## 1T-SnSe2 (P-3m1), +4.5% uniaxial strain along [11-20]
rVV10 results
elastic strain energy: 10.82 meV atom⁻¹
σ (uniaxial, tension positive): 2.595 GPa

## Cd<sub>4</sub>SSe<sub>3</sub> (R3m, no. 160), -1% biaxial strain in the (0001) plane
Stillinger-Weber (force field) results
elastic strain energy: 2.041 meV atom⁻¹
mean in-plane stress (negative in compression): -1.230 GPa

## open-framework Si (Si24) (Cmcm), +2.25% shear strain between [010] and [001]
r2SCAN+rVV10 results
elastic strain energy: 1.212 meV atom⁻¹
σ<sub>shear</sub>: 0.799 GPa

## MgZnS2 (R3m), -4.5% biaxial strain in the (0001) plane
DFT-r2SCAN results
elastic strain energy: 38.27 meV atom⁻¹
mean in-plane stress (negative in compression): -6.693 GPa

## wolframite-type InVO4 (P2/c), +0.75% biaxial strain in the (100) plane
DFT-r2SCAN results
elastic strain energy: 0.980 meV atom⁻¹
mean in-plane stress (negative in compression): 1.900 GPa

## RbScO2 (P63/mmc), -2% uniaxial strain along [1-100]
PET-OMAD-S (machine-learned potential) results
elastic strain energy: 3.483 meV atom⁻¹
σ (uniaxial, tension positive): -3.925 GPa

## Rb2Li2CaZnSe4 (C222), +1.12% shear strain between [010] and [001]
PBEsol+D3(BJ) results
elastic strain energy: 0.106 meV atom⁻¹
σ<sub>shear</sub>: 0.124 GPa

## Ga<sub>2</sub>TeS (P6<sub>3</sub>mc, no. 186), +1.6% biaxial strain in the (0001) plane
DFT (LDA) results
elastic strain energy: 3.951 meV atom⁻¹
mean in-plane stress (negative in compression): 1.599 GPa

## Fr<sub>2</sub>AsCl<sub>5</sub> (I4mm, no. 107), -0.75% biaxial strain in the (001) plane
PET-MAD-S 1.6 (machine-learned potential) results
elastic strain energy: 0.255 meV atom⁻¹
mean in-plane stress (negative in compression): -0.136 GPa

## tetragonal InAgS<sub>2</sub>, -4.5% biaxial strain in the (001) plane, other dimensions held
DFT-PBEsol results
elastic strain energy: 46.17 meV atom⁻¹
mean in-plane stress (negative in compression): -7.521 GPa

## Mg2ZnO3 (Immm), +2.4% shear strain between [010] and [100]
rigid-ion Morse (force field) results
elastic strain energy: 1.868 meV atom⁻¹
σ<sub>shear</sub>: 2.662 GPa

## SnGeSiO<sub>6</sub> (P312, no. 149), -4.5% biaxial strain in the (0001) plane
DFT-PBEsol results
elastic strain energy: 65.35 meV atom⁻¹
mean in-plane stress (negative in compression): -25.40 GPa

## 15R-ZnS, +0.8% biaxial strain in the (0001) plane
DFT-PBEsol results
elastic strain energy: 1.197 meV atom⁻¹
mean in-plane stress (negative in compression): 1.235 GPa

## Ca<sub>3</sub>GeO (Imma, no. 74), +2.25% biaxial strain in the (001) plane, other dimensions held
DFT-r2SCAN results
elastic strain energy: 9.959 meV atom⁻¹
mean in-plane stress (negative in compression): 3.217 GPa

## GaB<sub>4</sub>As<sub>3</sub>PSb (P1, no. 1), -1.6% uniaxial strain along [100]
SevenNet-l3i5 (machine-learned potential) results
elastic strain energy: 1.416 meV atom⁻¹
σ (uniaxial, tension positive): -1.819 GPa

## Nb<sub>2</sub>HfN (P4/nmm, no. 129), +2% biaxial strain in the (001) plane
DFT-r2SCAN results
elastic strain energy: 10.65 meV atom⁻¹
mean in-plane stress (negative in compression): 5.338 GPa